Calculated properties

With vdW-DF-cx, we obtain for SmCrO3 in Pnma (remark: in its own antiferromagnetic order; 4f moments left out) a net magnetic moment μ of 0.00 μB/atom.
Calculations on W5Si3-type Cr5Si3 with rVV10 yield a net magnetic moment μ of 0.00 μB/atom.
With r2SCAN, we obtain for LiBa4Ga5Se12 in P-421c a heat of formation of -1.44 eV/atom.
With r²SCAN0, we obtain for theta-copper dialuminide a unit-cell edge length a of 6.038 Å and a unit-cell parameter c of 4.732 Å. As measured, it has a = 6.07, c = 4.87 Å (θ (tetragonal), precipitate in Al alloy matrix).